HSE gives Hf3Si2N in P-3m1, no. 164 (remark: doubtful: it relaxed to a cell whose proportions differ from the given one's by over 8%) a formation energy of -0.77 eV/atom. r²SCAN predicts that Sn3Ge7C6 in R3m has a density of 6.010 g/cm³, a mean distance to the nearest neighbour of 2.086 Å, a lattice constant a of 3.359 Å, a lattice constant c of 79.44 Å and a mean distance from the C site to its 4 nearest neighbours of 1.993 Å. GGA-PBEsol predicts that CeCoNiSb2 in P4/nmm, no. 129 has a density of 8.927 g/cm³, a mean distance to the nearest neighbour of 2.618 Å, a lattice constant a of 4.386 Å, a lattice constant c of 9.691 Å and a mean distance from the Sb site to its first shell of neighbours of 2.495 Å. r²SCAN predicts that MnIr2Ge in Fm-3m has a density of states within about 0.2 eV of the Fermi level of 0.307 states/eV per atom, a mean Fermi velocity of 5.131 10⁵ m/s, a spin polarisation near the Fermi level of 95.36 % and a largest spin moment on one atom of 3.749 μB. HSE predicts that D0a NbNi3 (uniaxial strain ε = -3% along [100]) has a density of states within about 0.2 eV of the Fermi level of 0.393 states/eV per atom, an energy relative to the unstrained cell of 10.93 meV/atom and a uniaxial stress, positive in tension of -9.498 GPa. PET-OMAD-S (machine-learned potential) gives Zr4Te5S in C2/m (+3% biaxial strain in the (010) plane) a volume of 26.5 Å³/atom. GGA-PBEsol gives Pd5NiGe4 in Pm, no. 6 a formation energy of -0.44 eV/atom. GGA-PBEsol predicts that In3Al2Ga2P2As5 in Cm, no. 8 has a mean electron effective mass of 0.05 m_e. r²SCAN gives Zn4Pb3SiAs8 in C2, no. 5 a density of states within about 0.4 eV of the Fermi level of 0.132 states/eV per atom. r²SCAN predicts that Ca8Co in Fm-3m, no. 225 (+1.5% strain along the [110] axis, no transverse cell relaxation) has a theoretical band gap of 0.00 eV. GAM predicts that Ag2AlGaTe4 in Pc has a mean electron effective mass of 0.08 m_e. HSE gives AuCdGa2 in Cmcm, no. 63 a formation energy of -0.13 eV/atom. r²SCAN gives InBiTa2O8 in I-4, no. 82 (lattice fixed to that of InBiV2O8) a hole mass (harmonic mean over directions) of 2.616 m_e. HSE06+D3 predicts that CSe in Pnma, no. 62 has a theoretical band gap of 4.19 eV. LDA gives MnFe5Al4 in P4/mmm, no. 123 a density of states within about 0.2 eV of the Fermi level of 1.146 states/eV per atom, a spin polarisation near the Fermi level of -14.46 % and a largest spin moment on one atom of 1.611 μB. HSE06+D3 predicts that C6H6N4O2 in P-1, no. 2 (ε_biax = -1.5% in the (001) plane) has a theoretical band gap of 3.90 eV. PET-MAD-S 1.6 (machine-learned potential) predicts that CsBiSe2 in R3m, no. 160 has a formation energy of -0.91 eV/atom. GGA-PBEsol predicts that chromium nitride in I4/mmm, no. 139 (ε_biax = +1% in the (110) plane) has a theoretical band gap of 0.00 eV. GW (G₀W₀@r2SCAN) gives MgPbZn4Te6 in P3m1, no. 156 (lattice fixed to that of MgHgZn4Te6) a theoretical smallest direct gap of 1.827 eV. HSE06+D3 predicts that C4H12Cl2PtS2 in P21/c, no. 14 (pressurized to 1 GPa) has a volume of 10.8 Å³/atom. revTPSS gives Pb2Cd2SnSe5 in P-1, no. 2 (pressurized to 4 GPa) a mean electron effective mass of 0.29 m_e. CAM-B3LYP gives orthorhombic strontium zirconate in Pnma, no. 62 (+2.4% strain along the [100] axis, no transverse cell relaxation) a theoretical band gap of 8.49 eV. GGA-PBE predicts that HfZr3Co2 in Fd-3m has a largest spin moment on one atom of 0.000 μB. r²SCAN gives V5Tl in Cmmm, no. 65 a volume of 14.7 Å³/atom.